First-principles data

Compound	Symmetry	Case	Method	Remark	Result
PtKF6 (11-20)	R-3m	7.6 Å film	SOGGA	doubtful: it includes the strain energy of another functional's geometry	surface formation energy 0.1 J/m²
pyrite-type SiN2 (001)	-	11.1 Å film	HSEsol	-	theoretical E_g 4.8 eV
Al3Cu2Co (11-20)	P3m1	4.1 Å film	r2SCAN	doubtful	net magnetic moment μ 0.3 μ_B/atom
Ru3CuAl8	Immm	(010) surface, 4.2 Å film	HSE06	doubtful	work function φ 3.7 eV
Ga2Hf	Cmmm	-	r2SCAN	-	theoretical E_g 0.0 eV
ScZrZn2	P4/mmm	(110) surface, 4.6 Å film	HSEsol+SOC	-	work function φ 3.7 eV
Ga4AlN3As2	P1	-	HSE06	-	theoretical E_g 1.7 eV
Sn2Pb3MgSe6	P3m1	-	LDA	doubtful: it includes the strain energy of another functional's geometry	formation enthalpy -0.6 eV/atom
Al5NiSc3 (10-10)	P-62m	11.6 Å film	LDA	doubtful: it includes the strain energy of another functional's geometry	surface formation energy 1.7 J/m²
BaCu2P4	Fddd	O substituting for P, 1 in 24	PBEsol	-	density of electronic states g(E) within roughly 0.4 eV on either side of the Fermi level 0.185 states/eV per atom
Al2Zn2Au5 (010)	C2/m	4.4 Å film	r2SCAN	-	density of electronic states g(E) within roughly 0.2 eV on either side of the Fermi level 0.280 states/eV per atom
CuPt2	P3m1	neutral platinum monovacancy (site 1 of 4), 36-atom cell	HSE06	-	density of electronic states g(E) within roughly 0.4 eV on either side of the Fermi level 0.521 states/eV per atom
Ir3RuLa2	P63/mmc	indium substituting for iridium, 16.7% In	r2SCAN+SOC	-	density of electronic states g(E) within roughly 0.4 eV on either side of the Fermi level 0.779 states/eV per atom
PbLa5SiO12	C2	-	HSE12	-	density of electronic states g(E) within roughly 0.4 eV on either side of the Fermi level 0.262 states/eV per atom
NaO	P63/mmc	N substituting for O, 1 in 16	r2SCAN+D3(BJ)	-	substitution energy 3.5 eV
PtGeS (100)	Pca21	11.7 Å film	LDA	doubtful: it includes the strain energy of another functional's geometry	surface formation energy 1.4 J/m²